{"formula": "α-CsCl", "sg": "Pm-3m", "case": "+0.75% (111) biaxial strain", "lab value": "unstrained CsCl (Pm-3m): band gap 8.3 eV", "xc": "GW (G0W0@PBE)", "calculated smallest direct gap [eV]": 7.871}
{"formula": "CdZn3O4", "sg": "Cmm2", "xc": "rev-vdW-DF2", "density [g/cm³]": 7.004, "mean distance to the nearest neighbour [Å]": 2.186, "lattice constant a [Å]": 5.553, "lattice constant b [Å]": 6.050, "lattice constant c [Å]": 5.258, "mean distance from the Cd site to its 2 nearest neighbours [Å]": 2.285}
{"formula": "CoMn", "sg": "P-6m2", "case": "+3% axial strain in the [0001] direction", "xc": "LDA", "density of states within about 0.2 eV of the Fermi level [states/eV per atom]": 1.305, "mean Fermi velocity [10⁵ m/s]": 3.271, "energy relative to the unstrained cell [meV/atom]": 14.59, "uniaxial stress, positive in tension [GPa]": 15.58}
{"formula": "HfZr2CN2", "sg": "P3m1", "case": "-1% biaxial strain in the (11-20) plane", "xc": "PBE+rVV10L", "density of states within about 0.2 eV of the Fermi level [states/eV per atom]": 0.292}